{"formula": "Ba2AgLiTe2F2", "sg": "P-4m2", "xc": "HSE06 hybrid DFT", "calculated minimum direct band gap [eV]": 2.929, "optical transition energy (median) [eV]": 5.826}
{"formula": "alpha-Ga2O3", "sg": "R-3c", "case": "+2.25% shear strain between [0001] and [11-20]", "xc": "HSE06 hybrid DFT", "calculated minimum direct band gap [eV]": 4.843, "strain energy Es [meV/atom]": 1.306, "σ_shear [GPa]": 1.893, "observed": "unstrained Ga2O3 (α (corundum), R-3c): smallest direct gap = 5.3 eV"}
{"formula": "Br2ClCs2Hg2I3", "sg": "Pm", "case": "uniaxial [001] strain of +0.8%", "xc": "GW (G₀W₀@HSE06)", "calculated minimum direct band gap [eV]": 4.415}
{"formula": "GeS10Sb6", "sg": "R-3m", "case": "biaxially strained by +3% in the (0001) plane", "xc": "B3PW91", "calculated minimum direct band gap [eV]": 1.200}